DFT results

1. Ag2InGaS4 (I-4), Ga-site Cr (Cr_Ga): r2SCAN with HSE06 band edges (remark: further charges may be stable) emission width at 300 K (electron capture at charge +1) 0.34 eV